Calculated properties

Calculations on tungsten mononitride [No. 186] with rVV10 (remark: doubtful: it includes the strain energy of another functional's geometry) yield a ΔHf of -0.2 eV per atom. In experiments on WN (phase not stated), the formation enthalpy is -24 kJ/mol.

With PET-OMat-S (machine-learned potential), we obtain for Ni4SiAs3 [No. 187] a bulk modulus of 142 GPa.

With DFT (LDA), we obtain for AlGaInAs3 [No. 156] a ΔHf of -0.3 eV per atom.

With GAM, we obtain for MgSbS [No. 31] a calculated electronic band gap of 0.0 eV.